Simulation summary

HSE06 predicts that Mn on Si's site in zinc-blende SiGe (F-43m) (an ordered alloy, in its lowest form at each charge) (remark: not checked against measurements) has an algebraically smallest eigenvalue of P_ij, the elastic dipole tensor, in the -1 charge state with E_F at the valence-band edge (positive if the crystal expands) of -1.4 eV, an intermediate principal component of the defect elastic dipole in charge state -1, Fermi energy at the valence-band maximum, positive for a defect that expands the host of 6.7 eV and a highest principal component of the elastic dipole tensor, P_max (charge state -1, Fermi level at the valence band maximum, positive for expansion of the host) of 6.7 eV.
PBE0-D3(BJ)//ωB97X-D3(BJ) predicts that the gas-phase dissociation SiMe3(tBu) → SiMe3 + tBu (remark: not checked against measurements) has a BDE at 0 K of 3.27 eV.
a collision-limit estimate on ωB97M(2)//PBE0-D3(BJ) gives the gas-phase reaction TiCl3(OMe) → TiCl2(OMe) + Cl (remark: not checked against measurements) a log10 of the upper limit to the high-pressure-limit rate constant (s⁻¹) at 200 °C of -25.0, a log10 of the upper limit to the high-pressure-limit rate constant (s⁻¹) at 300 °C of -17.5 and a log10 of the upper limit to the high-pressure-limit rate constant (s⁻¹) at 400 °C of -12.2.
r²SCAN+rVV10 predicts that the reaction Si-O + HCl → Si-Cl + H-O of one molecule with one Si-O bond in porous organosilicate glass (SiCOH) with two methyl groups to three Si (modelled as Si27C18O45H54) (at one 1.62 Å bond picked as typical, with the attacked Si bonded to 3 O and 1 C, and the leaving O to 2 Si at an angle of 141° to the bond, at the transition state) (remark: the glass is a bond-switching model) has a Si–O distance for the scissile bond (attacked to departing atom) of 1.89 Å, a r(Si_attacked–Cl_molecule) of 2.40 Å, a distance between the Cl of the molecule and the transferred H of 1.92 Å and a distance between the leaving-group oxygen and the transferring hydrogen of 1.00 Å.
r2SCAN predicts that Cu substituting for Al at the Σ3 (112)[1-10] symmetric tilt grain boundary in CsCl-type NiAl (1.24 solute atoms per nm²) (remark: not checked against measurements) has a most-stable-site segregation energy, bulk NiAl same-site reference, negative when bound of -0.35 eV.
RPBE predicts that Cu at the Σ3 (111)[1-10] symmetric tilt grain boundary in fcc Al (one solute atom per 0.83 nm²) (remark: the same calculation in r2SCAN missed its lab check) has a solute binding energy at the most stable site relative to a substitutional site in bulk Al, negative if bound of 0.01 eV.
r²SCAN with a full core hole gives an O atom (neighbours Ga at 1.79 Å (which has 3 O), In at 2.14 Å (5 O), In at 2.25 Å (6 O); 1.99 Å from the defect) at an O vacancy (charge +2; the missing O was bonded to 1 In and 2 Ga; nearest metals Ga at 2.2 Å, In at 2.5 Å, Ga at 2.7 Å, Ga at 3.2 Å and In at 3.7 Å) in a-InGaZnO4 model prepared by cooling at 3 K/ps (remark: such values missed their lab check; a learned potential made the glass; includes a lasting rearrangement of the glass) an O K-edge NEXAFS onset shift referenced to the same atom without the defect of -0.09 eV and a shift of the intensity-weighted mean energy of the O K-edge absorption vs. the same atom with the defect absent of -0.52 eV.
r²SCAN+rVV10 gives t-phase ZrO2 (space group P42/nmc) with 6.25 cation% Si and 6.25 cation% Ti (stress-free, one quasi-random Zr28Si2Ti2O64 cell) (remark: the tetragonal cell is distorted, and is tetragonal only on average) a Si effective coordination number of 4.0, an average length of bonds to Si of 1.664 Å, a Zr effective coordination number of 6.3, an average length of bonds to Zr of 2.132 Å, a Ti effective coordination number of 5.8 and an average length of bonds to Ti of 1.994 Å.
r²SCAN-D4//ωB97X-D3(BJ) predicts that the gas-phase dissociative electron attachment e⁻ + VO2(OH) → VO(OH) + O⁻ (remark: not checked against measurements) has a thermochemical threshold E_th(0 K) of 4.80 eV.
r²SCAN (VASP) gives Sc-site vacancy at the (111)-plane antiphase boundary of Al3Sc (Pm-3m, No. 221) (with a shift of 1/2[1-10]) (remark: not checked against measurements) an E_seg at the site nearest the fault plane, negative for binding of 0.003 eV.
PBEsol gives a single Ag adatom on Mo(110) (remark: the same calculation in r2SCAN+rVV10 missed its lab check on barriers) an E_d (hopping, easiest direction) of 0.190 eV.
transition-state theory on rev-vdW-DF2//r²SCAN+rVV10 predicts that the reaction [C4H11NSi]H* + RuO4 → [C4H11NSi]ORuO2(OH)* at a full inhibitor layer of bis(dimethylamino)dimethylsilane (bound by SiMe2(NMe2)2 + H* → SiC4H12N* + C2H7N; 0.7 per nm²) on SiOCH model surface of methylated a-SiO2 (2.8 Si-CH3/nm², 1.4 OH/nm²) (1.45 nm² cell, gas at 10 Pa) (remark: not checked against measurements; one patch of a glass that a learned potential made; the slab may have a lower form; with estimated vibrations) has an Arrhenius activation energy at 250 °C, relative to the adsorbed state of 0.14 eV, a log k (base 10, k in s⁻¹) for the surface reaction from the adsorbed state at 250 °C of 11.2, a log10 of the rate constant of the reverse reaction in s⁻¹ at 250 °C of 5.3 and a log10 of the site-normalized forward reaction rate in s⁻¹ at 250 °C, treating the reaction as irreversible of 2.8.